Calculated properties

crystal, symmetry, system, method, remark, result
Si6CSn2Ge3, "C2, No. 5", "(001) biaxial strain, ε = -0.8%", r2SCAN, -, E_strained − E_unstrained 1.507 meV per atom; ⟨σ∥⟩ (tension positive) -1.481 GPa
ScGaN2, "R3m, No. 160", -, PBEsol, -, volume 13 Å3/atom
Sc2AsTe, "P6_3/mmc, No. 194", "-3% (0001) biaxial strain, out-of-plane dimension fixed", LDA, -, density of states N(E) averaged over approximately EF ± 0.2 eV 0.479 states/eV per atom; E_strained − E_unstrained 25.18 meV per atom; ⟨σ∥⟩ (tension positive) -6.554 GPa
WMoIrAl, "Pmmm, No. 47", -, r2SCAN, -, formation energy -0.3 eV/atom
CsRb3Br8, Cm, -, HSE06, -, calculated energy band gap 2.6 eV
CdTlSbTe, R3m, -, r2SCAN, -, volume 37 Å3/atom
half-Heusler TiNiGe, F-43m, -, MS2, -, calculated energy band gap 0.6 eV
Ag2In2TeSe3, "C2, No. 5", -, OFR2, -, alloy formation enthalpy from the I-42d parent compounds AgInTe2 and AgInSe2 5.685 meV per atom
Au4BP, "P4/mmm, No. 123", -, PBEsol, -, formation energy 0.4 eV/atom
Gd2In, "P6_3/mmc, No. 194", -, HSE06, -, frequency of the lowest Γ-point optical mode (negative values denote imaginary frequencies) -72.08 cm⁻¹
Cs3RbLi2P2, "Pm, No. 6", -, PBEsol, without LO-TO splitting, top zone-centre optical mode 502 cm⁻¹
CaAuLi, Imm2, at 1.5 GPa, HSE06, -, density of states N(E) averaged over approximately EF ± 0.2 eV 0.387 states/eV per atom
TiGeO4, "P2_1/c, No. 14", -, rigid-ion Morse (force field), -, ΔE (vs. I-4m2 phase) -37.62 meV per atom
Mo2IrSi3, "P4/mmm, No. 123", -, vdW-DF-cx, -, volume 14 Å3/atom
NaVCl3, "P6_3/mmc, No. 194", -, HSE06, not the ground state, net magnetic moment μ 0.6 μB per atom
Si2CGe, P3m1, +1.6% biaxial strain in the (0001) plane, PBEsol, doubtful, orientationally averaged unscreened plasma frequency 3.356 eV; ab-plane unscreened plasma frequency 3.864 eV